Calculations on a Ga atom (neighbours O at 1.83, 1.83 and 1.88 Å; nearest metal Ga at 2.64 Å; 4.57 Å from the defect) with the most spin in its sphere at an O vacancy holding one H (charge 0; as H on metal; the missing O was bonded to 1 In and 2 Ga; nearest metals Ga at 1.6 Å, In at 2.1 Å, Ga at 2.4 Å, In at 3.5 Å and Zn at 3.5 Å) in amorphous InGaZnO4 of low density (5.53 g/cm³) with HSE06 on r2SCAN geometries (remark: not checked against measurements; a learned potential made the glass; this method's Ga and In couplings were 30 to 70% too small in two measured radicals; the isotropic part lacks core polarization; this form is never the stable one in HSE06) yield a ⁶⁹Ga isotropic hyperfine coupling constant of 1380 MHz, a smallest-magnitude principal value of the ⁶⁹Ga hyperfine tensor of 1315 MHz, a ⁶⁹Ga hyperfine coupling A$_{yy}$ (intermediate-magnitude principal value) of 1318 MHz and a largest-magnitude principal value of the ⁶⁹Ga hyperfine tensor of 1508 MHz.
With LAK on r2SCAN geometries, we obtain for a Ga atom (neighbours O at 1.83, 1.84 and 1.88 Å; nearest metal Ga at 2.78 Å; 1.69 Å from the defect) with the most spin in its sphere at an O vacancy (charge +1; the missing O was bonded to 2 Ga and 1 Zn; nearest metals Ga at 1.7 Å, Ga at 1.8 Å, Zn at 2.6 Å, Zn at 3.2 Å and Ga at 3.3 Å) in amorphous In-Ga-Zn oxide (In:Ga:Zn = 1:3:6) (remark: not checked against measurements; a learned potential made the glass; the isotropic part lacks core polarization; this form is never the stable one in HSE06) a ⁶⁹Ga isotropic hyperfine coupling constant of 820 MHz, a smallest-magnitude principal value of the ⁶⁹Ga hyperfine tensor of 756 MHz, a ⁶⁹Ga hyperfine coupling A$_{yy}$ (intermediate-magnitude principal value) of 759 MHz and a largest-magnitude principal value of the ⁶⁹Ga hyperfine tensor of 944 MHz.